compound  system  functional  remark  d(F–H) [Å]  adsorbate–substrate bond distance d(F–W) [Å]  Δz above the uppermost heavy atom of the adsorbate-free surface [Å]
bare W(110) surface  F atom (bonded to H, and to W of the surface) of intact adsorbed HF, areal coverage of 0.88 per square nanometer  r2SCAN+rVV10  at best metastable, as a reacted form is lower  0.96  2.38  2.4